The reaction MoCl5 → MoCl4* + Cl* at a full inhibitor layer of ethanol (bound by EtOH → C2H5O* + ½ H2; 6.7 per nm²), less one molecule per cell, on bare TiN(100) surface (in-plane cell area 1.78 nm²) was studied in r2SCAN+rVV10 (remark: not checked against measurements; from a constrained structure, not a true saddle), where its saddle-point energy relative to the isolated reactants equals -2.11 eV, its activation barrier from the adsorbed state equals 0.99 eV and its E_TS(inhibited) − E_TS(uninhibited), each at its best site equals 3.52 eV.